{"formula": "CdCsGdSe3", "sg": "Cmcm, #63", "case": "Cd-site Bi, 1 out of 6", "xc": "GGA-PBEsol", "net μ_spin per cell [Bohr magnetons]": 41, "largest atomic spin magnetic moment [Bohr magnetons]": 6.873}
{"formula": "AuNi", "case": "(001)-oriented slab, approximately 14 Å thick, with Pd on the outermost Au sites", "xc": "PBEsol+SOC", "DOS within ~0.2 eV of EF [states/eV per atom]": 1.096, "largest atomic spin magnetic moment [Bohr magnetons]": 0.717, "magnitude of the largest atomic orbital magnetic moment [Bohr magnetons]": 0.074}
{"formula": "Be2Hf", "sg": "P6/mmm, #191", "case": "(11-20) facet, film 11.3 angstroms in thickness", "xc": "MS0", "work function Φ [eV]": 4.32}
{"formula": "Cd3Zn2S5", "sg": "C2", "case": "(100) surface, 13.4 Å film", "xc": "HSE06", "calculated min. direct gap [eV]": 2.129}
{"formula": "Sr2RhPtN", "sg": "P4/mmm", "case": "C substituting for N, 1 in 6", "xc": "r²SCAN", "lattice parameter a [Å]": 5.346, "c [Å]": 3.751, "doped-site bond distance d_avg, averaged over the 2 nearest neighbours [Å]": 1.840, "lattice volume change on a per-atom basis [%]": 0.607}
{"formula": "Se3Sn2Sr", "sg": "P-3m1, #164", "case": "(10-10) facet, film 7.4 angstroms in thickness", "xc": "HSE06", "ionization potential (IP) [eV]": 5.16}
{"formula": "AgMo5", "sg": "P2/m, #10", "xc": "r²SCAN", "separation of the closest pair of atoms [Å]": 2.673}
{"formula": "Sr2PdIn2Sn4", "sg": "I4/mmm", "case": "(101) surface, 5.7 Å film", "xc": "vdW-DF-C09", "DOS within ~0.2 eV of EF [states/eV per atom]": 0.367}